Crystal & Space group & Case & Functional & Remark & Result \\
\hline
monoclinic ZrO$_{2}$ & - & H$_{i}$-Nb$_{Zr}$ associate, charge -1, spin 1/2, about C1 symmetry, nucleus: O with 3 Zr at 2.09 to 2.25 Å, 1 H at 2.16 Å and 1 Nb at 2.18 Å, 2.18 Å from the atom with the most spin & PBEsol on HSE06 geometries & - & isotropic ¹⁷O hyperfine coupling a 3.33 MHz; axial ¹⁷O hyperfine coupling b (A∥ = a + 2b) -2.81 MHz; quadrupole coupling eQVzz/h of ¹⁷O -1.44 MHz; net spin on the atom (in its Voronoi cell) 0.026 electrons \\
rutile TiO2 & P42/mnm & Pd on Ti's site, charge -2, spin 1, about D2h symmetry, nucleus: O with 2 Ti at 1.86 Å and 1 Pd at 2.10 Å, 2.1 Å from the atom with the most spin, mean of 2 alike & DD-PBE0 on HSE06 geometries & - & isotropic ¹⁷O hyperfine coupling a -36.4 MHz; axial ¹⁷O hyperfine coupling b (A∥ = a + 2b) -3.43 MHz; quadrupole coupling eQVzz/h of ¹⁷O -2.99 MHz; net spin on the atom (in its Voronoi cell) 0.051 electrons \\
sinoite (Si$_{2}$N$_{2}$O) & - & Ni$_{Si}$ center, charge +1, spin 5/2, about C1 symmetry, nucleus: O with 1 Si at 1.61 Å and 1 Ni at 1.75 Å, 1.75 Å from the atom with the most spin & r²SCAN on HSE06 geometries & in a test radical the isotropic part was over 25% off the all-electron value & isotropic ¹⁷O hyperfine coupling a -17.0 MHz; axial ¹⁷O hyperfine coupling b (A∥ = a + 2b) -3.16 MHz \\
monoclinic HfO2 & P21/c & Sc on Hf's site next to interstitial Li, charge +1, spin 1/2, about C1 symmetry, nucleus: O with 1 Li at 2.14 Å, 1 Sc at 2.19 Å and 2 Hf at 2.21 to 2.27 Å, with the most spin & PBEsol on HSE06 geometries & - & isotropic ¹⁷O hyperfine coupling a -18.3 MHz; axial ¹⁷O hyperfine coupling b (A∥ = a + 2b) -69.6 MHz; quadrupole coupling eQVzz/h of ¹⁷O -7.23 MHz; net spin on the atom (in its Voronoi cell) 0.473 electrons \\
HfSiO$_{4}$ & I4$_{1}$/amd, #141 & F$_{O}$-F$_{O}$ associate, charge +1, spin 1/2, about C2 symmetry, nucleus: O with 1 Si at 1.63 Å and 2 Hf at 2.12 to 2.26 Å, 3.49 Å from the atom with the most spin, mean of 2 alike & PBEsol on HSE06 geometries & this charge is never the stable one & isotropic ¹⁷O hyperfine coupling a -1.86 MHz; axial ¹⁷O hyperfine coupling b (A∥ = a + 2b) -0.59 MHz; quadrupole coupling eQVzz/h of ¹⁷O -2.60 MHz; net spin on the atom (in its Voronoi cell) 0.004 electrons \\
low quartz (SiO$_{2}$) & - & Li$_{i}$-Al$_{Si}$ associate, charge +1, spin 1/2, about C1 symmetry, nucleus: O with 1 Si at 1.69 Å and 1 Al at 1.82 Å, with the most spin & HSE06 & HSE06, which gave the structure, may spread the hole too far & isotropic ¹⁷O hyperfine coupling a -47.3 MHz; axial ¹⁷O hyperfine coupling b (A∥ = a + 2b) -119 MHz; quadrupole coupling eQVzz/h of ¹⁷O -12.7 MHz; field-gradient asymmetry η 0.62; net spin on the atom (in its Voronoi cell) 0.771 electrons; net s spin on the atom (in its PAW sphere) 0.011 electrons \\
cubic Y$_{2}$O$_{3}$ & - & F$_{O}$-Ca$_{Y}$ associate, charge -1, spin 1/2, on the Y site with 6 O at a mean 2.28 Å, about C1 symmetry, nucleus: O with 4 Y at 2.21 to 2.30 Å, 4.55 Å from the atom with the most spin & HSE06 & - & isotropic ¹⁷O hyperfine coupling a -15.8 MHz; axial ¹⁷O hyperfine coupling b (A∥ = a + 2b) -3.53 MHz; net spin on the atom (in its Voronoi cell) 0.068 electrons; net s spin on the atom (in its PAW sphere) 0.002 electrons; net p spin on the atom (in its PAW sphere) 0.014 electrons \\
InGaZnO$_{4}$ & P2/m, #10 & W$_{In}$-Li$_{Zn}$ associate, Ga and Zn ordered in rows, charge +1, spin 1/2, on the In site with 6 O at a mean 2.19 Å, about C1 symmetry, nucleus: O with 1 W at 2.04 Å, 1 Zn at 2.05 Å and 2 In at 2.19 to 2.24 Å, 2.04 Å from the atom with the most spin & DD-PBE0 on HSE06 geometries & sensitive to the k-mesh & isotropic ¹⁷O hyperfine coupling a -5.06 MHz; axial ¹⁷O hyperfine coupling b (A∥ = a + 2b) -4.89 MHz; quadrupole coupling eQVzz/h of ¹⁷O -1.12 MHz; net spin on the atom (in its Voronoi cell) 0.043 electrons \\
alpha-Al$_{2}$O$_{3}$ & - & Zr$_{Al}$-Zr$_{Al}$ associate, charge +1, spin 1/2, about D3 symmetry, nucleus: O with 4 Al at 1.84 to 1.97 Å, 4.32 Å from the atom with the most spin, mean of 6 alike & PBEsol on HSE06 geometries & - & isotropic ¹⁷O hyperfine coupling a -1.04 MHz; axial ¹⁷O hyperfine coupling b (A∥ = a + 2b) -0.20 MHz; quadrupole coupling eQVzz/h of ¹⁷O 2.05 MHz; net spin on the atom (in its Voronoi cell) 0.001 electrons \\
ordered Hf$_{0.5}$Zr$_{0.5}$O$_{2}$ & Pc, #7 & Y$_{Hf}$ center, polar orthorhombic phase, Hf and Zr in alternate (001) planes, charge 0, spin 1/2, about C1 symmetry, nucleus: O with 2 Hf at 2.13 to 2.21 Å, 1 Zr at 2.29 Å and 1 O at 2.36 Å, with the most spin & r²SCAN on HSE06 geometries & a lower, rearranged state exists; the defect's images may have set the spin's place; in a test radical the isotropic part was over 25% off the all-electron value & isotropic ¹⁷O hyperfine coupling a -78.6 MHz; axial ¹⁷O hyperfine coupling b (A∥ = a + 2b) -86.3 MHz \\
h-BN & P6$_{3}$/mmc, #194 & O$_{N}$-Al$_{B}$ associate, at the measured lattice, charge 0, spin 1/2, about Cs symmetry, nucleus: O with 2 B at 1.43 Å and 1 Al at 1.88 Å, part of the defect, 3.26 Å from the atom with the most spin & DD-PBE0 on HSE06 geometries & - & isotropic ¹⁷O hyperfine coupling a -56.4 MHz; axial ¹⁷O hyperfine coupling b (A∥ = a + 2b) -6.91 MHz; quadrupole coupling eQVzz/h of ¹⁷O -5.33 MHz; net spin on the atom (in its Voronoi cell) 0.056 electrons \\
periclase (MgO) & - & V$_{O}$-N$_{O}$ associate, charge 0, spin 1/2, about C2v symmetry, nucleus: O with 6 Mg at 2.09 to 2.13 Å, 2.09 Å from the atom with the most spin, mean of 4 alike & PBEsol on HSE06 geometries & - & isotropic ¹⁷O hyperfine coupling a -16.6 MHz; axial ¹⁷O hyperfine coupling b (A∥ = a + 2b) -2.88 MHz; quadrupole coupling eQVzz/h of ¹⁷O -0.54 MHz; net spin on the atom (in its Voronoi cell) 0.021 electrons \\
monoclinic Ga$_{2}$O$_{3}$ & - & Fe$_{Ga}$ center, charge -1, spin 2, on the Ga site with 6 O at a mean 2.00 Å, about Cs symmetry, nucleus: O with 2 Ga at 1.81 Å and 1 Fe at 2.01 Å, 2.01 Å from the atom with the most spin & DD-PBE0 on HSE06 geometries & - & isotropic ¹⁷O hyperfine coupling a -13.3 MHz; axial ¹⁷O hyperfine coupling b (A∥ = a + 2b) -1.19 MHz; quadrupole coupling eQVzz/h of ¹⁷O 5.89 MHz; net spin on the atom (in its Voronoi cell) 0.058 electrons \\
tetragonal SrTiO3 & I4/mcm & Mo on Ti's site, charge +1, spin 1/2, about C1 symmetry, nucleus: O with 1 Mo at 1.86 Å, 1 Ti at 2.14 Å and 2 Sr at 2.69 to 2.73 Å, 1.86 Å from the atom with the most spin & r²SCAN on HSE06 geometries & some of the distortion may be the host's own; in a test radical the isotropic part was over 25% off the all-electron value & isotropic ¹⁷O hyperfine coupling a 2.97 MHz; axial ¹⁷O hyperfine coupling b (A∥ = a + 2b) -1.45 MHz \\
hexagonal La$_{2}$O$_{3}$ & - & Cr$_{La}$ center, charge -2, spin 5/2, about C1 symmetry, nucleus: O with 5 La at 2.42 to 2.80 Å, 3.0 Å from the atom with the most spin & HSE06 & this charge is never the stable one; the ground state is unsure & isotropic ¹⁷O hyperfine coupling a -5.57 MHz; axial ¹⁷O hyperfine coupling b (A∥ = a + 2b) -1.33 MHz; quadrupole coupling eQVzz/h of ¹⁷O 1.00 MHz; field-gradient asymmetry η 0.42; net spin on the atom (in its Voronoi cell) 0.060 electrons; net s spin on the atom (in its PAW sphere) 0.003 electrons \\
α-quartz GeO$_{2}$ & P3$_{1}$21, #152 & Y$_{Ge}$ center, charge +2, spin 3/2, about C1 symmetry, nucleus: O with 1 Ge at 1.82 Å and 1 Y at 2.39 Å, 2.9 Å from the atom with the most spin & r²SCAN on HSE06 geometries & a lower, rearranged state exists; a state with opposed spins is lower; the ground state is unsure; in a test radical the isotropic part was over 25% off the all-electron value & isotropic ¹⁷O hyperfine coupling a -34.9 MHz; axial ¹⁷O hyperfine coupling b (A∥ = a + 2b) -42.0 MHz \\
cubic diamond (C) & - & O$_{C}$-O$_{C}$ associate, charge +1, spin 1/2, about Cs symmetry, nucleus: O with 2 C at 1.40 Å, part of the defect, 2.03 Å from the atom with the most spin & r²SCAN on HSE06 geometries & in a test radical the isotropic part was over 25% off the all-electron value & isotropic ¹⁷O hyperfine coupling a -217 MHz; axial ¹⁷O hyperfine coupling b (A∥ = a + 2b) -14.2 MHz \\
rutile SnO$_{2}$ & - & N$_{O}$-Al$_{Sn}$ associate, charge -1, spin 1/2, about C2v symmetry, nucleus: O with 1 Al at 1.97 Å and 2 Sn at 2.04 to 2.05 Å, 2.79 Å from the atom with the most spin, mean of 4 alike & HSE06 & - & isotropic ¹⁷O hyperfine coupling a -2.83 MHz; axial ¹⁷O hyperfine coupling b (A∥ = a + 2b) -2.18 MHz; quadrupole coupling eQVzz/h of ¹⁷O 5.99 MHz; field-gradient asymmetry η 0.43; net spin on the atom (in its Voronoi cell) 0.010 electrons; net p spin on the atom (in its PAW sphere) 0.009 electrons \\
wurtzite ZnO & P63mc & Mn on Zn's site, charge 0, spin 5/2, about C3v symmetry, nucleus: O with 4 Zn at 1.97 to 1.98 Å, 4.97 Å from the atom with the most spin, mean of 9 alike & HSE06 & - & isotropic ¹⁷O hyperfine coupling a -0.41 MHz; axial ¹⁷O hyperfine coupling b (A∥ = a + 2b) -0.11 MHz; quadrupole coupling eQVzz/h of ¹⁷O -0.11 MHz; net spin on the atom (in its Voronoi cell) 0.001 electrons; net p spin on the atom (in its PAW sphere) 0.001 electrons \\